Calculated properties

formula	symmetry	system	measured	method	remark	result
AuGa15Se40	P1	-	-	r2SCAN+rVV10	-	net spin moment 0.00 μB per atom
Mg<sub>13</sub>Pt<sub>2</sub>	P-1	-	-	r2SCAN meta-GGA	-	crystal density 3.72 g/cm3; ΔE vs. competing phases 42 meV per atom; cohesive energy per atom 2.53 eV/atom; N(E<sub>F</sub>) 0.34 per eV per atom
B-Nb<sub>2</sub>O<sub>5</sub>	-	-	Nb2O5 (phase not stated): band gap 3.4 eV (approximate)	HSE06 hybrid DFT	-	theoretical E<sub>gap</sub> 4.07 eV
cubic perovskite BaSnO<sub>3</sub>	-	-	-	the study of doping limits (r2SCAN, against HSE06's band edges)	-	n-type dopability limit below the conduction-band minimum (CBM) -1.70 eV; E<sub>F</sub> − E<sub>V</sub> at the p-type doping limit 0.80 eV
TaNb<sub>6</sub>In	Pm-3	-	-	r2SCAN meta-GGA	-	V/N 18.5 A^3/atom
chalcopyrite BeSnAs<sub>2</sub>	I-42d	-	-	HSE06+D3	-	net spin moment 0.00 μB per atom
Cu2GeTeSe2	Imm2	(010) surface	-	r2SCAN meta-GGA	on (010), C next to Se, O to Cu and Ge	kinetic barrier to dissociative adsorption of CO<sub>2</sub> gas with the r2SCAN meta-GGA 2.03 eV; energy barrier for CO<sub>2</sub> dissociation from the molecularly adsorbed state (r²SCAN) 2.18 eV; r²SCAN transition state energy for dissociative chemisorption of CO<sub>2</sub> 2.03 eV; final-state energy for CO<sub>2</sub> dissociation onto adjacent sites (r2SCAN) 1.61 eV
Hf<sub>2</sub>ZrB<sub>6</sub>	P6/mmm	-	-	r2SCAN meta-GGA	-	modulus of rigidity 249 GPa; modulus of elasticity 561 GPa